Calculated properties

Q: What does r2SCAN+rVV10 give for HgCd7Te8 (space group F-43m)?
A: The net moment is 0.00 μB per atom.

Task: estimate the r2SCAN+U result for PbCoGeO4 (space group P21) (temperature: 300).
Answer: share of the heat-carrying phonons' scattering that is by four-phonon collisions at 300 K by the Boltzmann equation in r2SCAN+U 19.6 % and free path beyond which half of the heat is carried at 300 K by the Boltzmann equation in r2SCAN+U 19.7 nm

Q: What does r2SCAN meta-GGA give for tetragonal HgNbO3 (space group P41212)?
A: The bulk modulus is 99 GPa.

Q: What does r2SCAN meta-GGA give for trigonal HfTa8Pt8AuGa9 (space group P31m) (temperature: 300)?
A: The lattice thermal conductivity in its best direction at 300 K by the Boltzmann equation in r2SCAN is 19.33 W/(m K), the mean lattice thermal conductivity with one isotope of each element at 300 K by the Boltzmann equation in r2SCAN is 19.22 W/(m K), the share of the heat-carrying phonons' scattering that is by four-phonon collisions at 300 K by the Boltzmann equation in r2SCAN is 3.0 %, the free path beyond which half of the heat is carried at 300 K by the Boltzmann equation in r2SCAN is 123.3 nm, the lattice thermal conductivity along a at 300 K by the Boltzmann equation in r2SCAN is 18.98 W/(m K) and the lattice thermal conductivity along b at 300 K by the Boltzmann equation in r2SCAN is 18.98 W/(m K).